## clean a-InGaZnO4 slab, surface Ga atom (bonded to 4 O; 1.2 Å below the surface's top heavy atom; one of 4 alike)
PBEsol ΔSCF on r2SCAN+rVV10 geometries results
remark: its lab check passed, but had no case like this; one small patch, and a learned potential made the glass; its calibration, in a metal, may not carry over
Ga 2p3/2 ionization potential (IP, relative to vacuum, aligned to one experimental line): 1122.99 eV